beta-LiGaO2, free holes / r²SCAN+SOC / Seebeck coefficient (1e+18 cm⁻³ doping, 900 K) 816 μV K⁻¹ / Seebeck coefficient (1e+19 cm⁻³ doping, 900 K) 618 μV K⁻¹ / Seebeck coefficient (1e+20 cm⁻³ doping, 900 K) 420 μV K⁻¹ / Seebeck coefficient (1e+21 cm⁻³ doping, 900 K) 232 μV K⁻¹
Sr3Bi2 in R-3, electrons in the conduction band / r²SCAN+SOC (remark: The undoped crystal's own electrons and holes change the coefficient by 10 μV/K or more up to 10¹⁸ per cm³ at 300 K, up to 10¹⁹ at 600 K and up to 10²⁰ at 900 K, and the second set's often at heavier doping and lower temperature too. Those values, of which some even have their sign reversed, hang on the gap, and on giving electrons and holes the same relaxation time. r2SCAN usually makes a gap too narrow. HSE06 gives these bands a gap of 0.25 eV) / peak thermoelectric power factor per relaxation time at 300 K 4.0 ×10¹⁰ W/(m K² s) / peak thermoelectric power factor per relaxation time at 600 K 7.3 ×10¹⁰ W/(m K² s) / peak thermoelectric power factor per relaxation time at 900 K 10 ×10¹⁰ W/(m K² s)
Sm2O2Te in I4/mmm / r2SCAN meta-GGA (remark: 4f levels left out) / density 7.49 g cm⁻³
SrNi2V2O8 in R-3 / r²SCAN+U / mean phonon frequency ⟨ω⟩ for Sr atoms 81 cm⁻¹ / mean phonon frequency ⟨ω⟩ for Ni atoms 223 cm⁻¹ / mean phonon frequency ⟨ω⟩ for V atoms 417 cm⁻¹ / mean phonon frequency ⟨ω⟩ for O atoms 439 cm⁻¹
Tb2MgGe2 in P4/mbm, free holes / r²SCAN+SOC (remark: The undoped crystal's own electrons and holes change the coefficient by 10 μV/K or more up to 10²¹ per cm³ at 300 K, up to 10²¹ at 600 K and up to 10²¹ at 900 K, and the second set's often at heavier doping and lower temperature too. Those values hang on the overlap, and on giving electrons and holes the same relaxation time. r2SCAN can close a real gap. In the DFT code and without spin-orbit coupling, HSE06 gives these bands no gap) / Seebeck coefficient (1e+18 cm⁻³ doping, 900 K) 6 μV K⁻¹ / Seebeck coefficient (1e+19 cm⁻³ doping, 900 K) 6 μV K⁻¹ / Seebeck coefficient (1e+20 cm⁻³ doping, 900 K) 6 μV K⁻¹ / Seebeck coefficient (1e+21 cm⁻³ doping, 900 K) 6 μV K⁻¹
CsNdTe2 in R-3m, free holes / r²SCAN+SOC / Seebeck coefficient (1e+18 cm⁻³ doping, 900 K) 581 μV K⁻¹ / Seebeck coefficient (1e+19 cm⁻³ doping, 900 K) 388 μV K⁻¹ / Seebeck coefficient (1e+20 cm⁻³ doping, 900 K) 206 μV K⁻¹ / Seebeck coefficient (1e+21 cm⁻³ doping, 900 K) 86 μV K⁻¹
KNaPrNbO5 in P4/nmm / r2SCAN meta-GGA / K c-axis RMS displacement at 298 K 0.214 Å / rms vibrational amplitude of potassium in a direction perpendicular to c at 298 K 0.131 Å / Na c-axis RMS displacement at 298 K 0.093 Å / rms vibrational amplitude of sodium in a direction perpendicular to c at 298 K 0.096 Å / Pr c-axis RMS displacement at 298 K 0.084 Å / rms vibrational amplitude of praseodymium in a direction perpendicular to c at 298 K 0.069 Å
SrCaMgAsP in Cmc21 / r²SCAN+rVV10 / RMS atomic displacement (Sr, a axis, 298 K) 0.095 Å / square root of the b-axis mean-square displacement of Sr at 298 K 0.096 Å / Sr c-axis RMS displacement at 298 K 0.131 Å / RMS atomic displacement (Ca, a axis, 298 K) 0.094 Å / square root of the b-axis mean-square displacement of Ca at 298 K 0.112 Å / Ca c-axis RMS displacement at 298 K 0.090 Å
Ca11Fe2N10 in Cm, at 600 K / r2SCAN meta-GGA / median heat-carrier MFP 8.7 nm / median heat-carrier speed 3.0 km/s / median relaxation time τ of the heat carriers 2.8 ps
Hf2ZrNi4Bi4 in I-42m / r²SCAN+SOC (remark: The undoped crystal's own electrons and holes change the coefficient by 10 μV/K or more up to 10¹⁸ per cm³ at 600 K and up to 10²⁰ at 900 K, and the second set's often at heavier doping and lower temperature too. Those values, of which some even have their sign reversed, hang on the gap, and on giving electrons and holes the same relaxation time. HSE06 gives these bands a gap of 0.63 eV) / undoped Seebeck coefficient at 300 K in the density-of-states scattering model -198 μV K⁻¹ / undoped Seebeck coefficient at 600 K in the density-of-states scattering model -184 μV K⁻¹ / undoped Seebeck coefficient at 900 K in the density-of-states scattering model -187 μV K⁻¹
YAl2Ge2 in P-3m1 / r2SCAN meta-GGA / ħω_p,a 5.7 eV / ħω_p,c 1.8 eV
K(NH3)2NH2 in C2221, free holes / r²SCAN+SOC (remark: The holes are so heavy that they may hop rather than move in bands, which the calculation assumes) / peak thermoelectric power factor per relaxation time at 300 K 14 ×10¹⁰ W/(m K² s) / peak thermoelectric power factor per relaxation time at 600 K 15 ×10¹⁰ W/(m K² s) / peak thermoelectric power factor per relaxation time at 900 K 14 ×10¹⁰ W/(m K² s)
BaSrZrS4 in I4mm / r2SCAN meta-GGA / powder d_eff 2.42 pm/V / d_max for E(2ω) ∥ E(ω) 5.85 pm/V / Miller's delta 0.015 pm/V
Bi2Mo3O12 in P21/c / r2SCAN meta-GGA (remark: without LO-TO splitting) / highest-frequency Γ mode without LO–TO splitting 983 cm⁻¹
AgAuTe in C2/m / HSE06+SOC / largest principal value of the undoped σ/τ tensor at 300 K 98 ×10¹⁸ per Ω m s / largest principal value of the undoped σ/τ tensor at 600 K 99 ×10¹⁸ per Ω m s / largest principal value of the undoped σ/τ tensor at 900 K 100 ×10¹⁸ per Ω m s / undoped electrical conductivity over relaxation time along the second principal axis at 300 K 71 ×10¹⁸ per Ω m s / undoped electrical conductivity over relaxation time along the second principal axis at 600 K 72 ×10¹⁸ per Ω m s / undoped electrical conductivity over relaxation time along the second principal axis at 900 K 73 ×10¹⁸ per Ω m s
ThPd2Si2 in I4/mmm / PBEsol+SOC / temperature coefficient of resistivity at 300 K 0.36 % per K / volume resistivity at 77 K 3.1 μΩ-cm / 300 K resistivity of a 8 nm line along the most conductive of the three axes 22 μΩ-cm / current-weighted electron mean free path at 300 K 8.1 nm / Drude relaxation time at 300 K 12 fs / electronic contribution to the thermal conductivity at 300 K (Wiedemann–Franz law) 41 W/(m K)
LiCoF4 in P21/c / r²SCAN+U / largest phonon frequency in the Brillouin zone 667 cm⁻¹ / frequency of the highest longitudinal optical (LO) mode at the Γ point 667 cm⁻¹ / average phonon frequency 302 cm⁻¹ / θD (from mean phonon frequency) 578 K / largest gap in the vibrational density of states (VDOS) 0 cm⁻¹ / zero-point energy 56.1 meV/atom
YBiSe3 in P21/m / r²SCAN+rVV10 / specific heat at constant volume at 298 K 0.226 J/g·K
hexagonal tungsten bronze-type AlF3, F 1s core level, reference: LiF, in space group 225 / r2SCAN meta-GGA / core-level ΔEb 1.06 eV / core-level shift in the initial-state approximation 0.65 eV / final-state screening contribution to the chemical shift 0.41 eV
SrCaGa4O8 in Imm2, electrons in the conduction band / r²SCAN+SOC / Seebeck coefficient (1e+18 cm⁻³ doping, 600 K) -455 μV K⁻¹ / Seebeck coefficient (1e+19 cm⁻³ doping, 600 K) -261 μV K⁻¹ / Seebeck coefficient (1e+20 cm⁻³ doping, 600 K) -98 μV K⁻¹
Cu2GaAlS4 in I-4, free holes / HSE06+SOC / Seebeck coefficient (1e+18 cm⁻³ doping, 900 K) 762 μV K⁻¹ / Seebeck coefficient (1e+19 cm⁻³ doping, 900 K) 564 μV K⁻¹ / Seebeck coefficient (1e+20 cm⁻³ doping, 900 K) 369 μV K⁻¹ / Seebeck coefficient (1e+21 cm⁻³ doping, 900 K) 190 μV K⁻¹
Ga3AsSe3 in Cm, at 300 K / r²SCAN+rVV10 / lattice thermal conductivity along the a axis within a single 100 nm grain 3.5 W/(m K) / κL ∥ b (within one 100 nm grain) 7.8 W/(m K) / κL ∥ c (within one 100 nm grain) 3.4 W/(m K)
PtSe2 in R-3m / r²SCAN+rVV10 / convex hull distance ΔE_hull 10 meV/atom / crystal binding energy relative to isolated atoms 4.27 eV atom⁻¹ / density 8.63 g cm⁻³ / DFT+SOC formation energy -0.425 eV atom⁻¹; vs measured: PtSe2 (P-3m1): density 9.53 g/cm³
InGa2Sb3 in Cc, at 300 K / r²SCAN+rVV10 / third-order force as a percentage of the second-order force for classical thermal displacements 18 / four-phonon percentage of the total scattering rate of heat-carrying phonons 14 / percentage contribution of tunneling to thermal conductivity 1
FeAl2O4 in I41/amd / r²SCAN+U / phonon free energy at 50 K 82 meV/atom / phonon free energy at 100 K 81 meV/atom / phonon free energy at 200 K 76 meV/atom / phonon free energy at 298 K 65 meV/atom / phonon free energy at 600 K -1 meV/atom / phonon free energy at 1000 K -143 meV/atom
ZnSnTeO6 in P321 / r2SCAN meta-GGA / Zn RMS displacement per axis at 298 K 0.083 Å / Sn RMS displacement per axis at 298 K 0.061 Å / Te RMS displacement per axis at 298 K 0.057 Å / O RMS displacement per axis at 298 K 0.076 Å
LiCuO2 in C2/m / r2SCAN meta-GGA / ε_inf 6.51 / ionic dielectric constant 6.97 / optical refractive index 2.55 / n_max − n_min 1.362 / reflectance R (hν < Eg) 0.191 / high-frequency polarizability α∞ 5.75 Å³ per formula unit
Cs2PbO2 in P-1, at 300 K / r²SCAN+rVV10 / ω at 50% κph accumulation (100 nm grains) 25 cm⁻¹ / ω at 90% κph accumulation (100 nm grains) 289 cm⁻¹
HfZrS6 in Pm, at 600 K / r²SCAN+rVV10 / κ_lat 5.2 W/(m K) / phonon thermal conductivity of the isotopically pure crystal 5.2 W/(m K) / lattice thermal conductivity of a polycrystal with 100 nm grains 3.5 W/(m K) / phononic thermal diffusivity 2.7 mm²/s / isochoric volumetric heat capacity 1.94 MJ/(m³ K) / heat-capacity-weighted anharmonic linewidth (% of frequency) 3.1
Rb3Sr2UO6 in C2/m / r²SCAN+U / Rb RMS displacement per axis at 298 K 0.122 Å / Sr RMS displacement per axis at 298 K 0.084 Å / U RMS displacement per axis at 298 K 0.067 Å / O RMS displacement per axis at 298 K 0.093 Å
SrZn2WN4 in I-42m / r2SCAN meta-GGA / largest ωLO among the polar modes 838 cm⁻¹
Sr2P6O17 in P21 / r2SCAN meta-GGA (remark: signs depend on the cell's orientation) / ionic Pockels coefficient r22 1.40 pm/V / ionic Pockels coefficient r32 0.52 pm/V / ionic Pockels coefficient r61 -0.16 pm/V / ionic Pockels coefficient r63 0.12 pm/V / ionic Pockels coefficient r41 0.09 pm/V / ionic Pockels coefficient r12 -0.05 pm/V